Ta3WSe8 (space group #8) was studied in r²SCAN+rVV10, where its average Bader volume per Ta atom equals 13.6 Å3, its average Bader volume per W atom equals 15.2 Å3 and its average Bader volume per Se atom equals 25.7 Å3.
Within DFT (r2SCAN), ScHf2CuAu2Zn3 (space group #38) is found to have an average Bader volume per Sc atom of 11.0 Å3, an average Bader volume per Hf atom of 14.3 Å3, an average Bader volume per Cu atom of 16.2 Å3, an average Bader volume per Au atom of 25.4 Å3 and an average Bader volume per Zn atom of 16.0 Å3.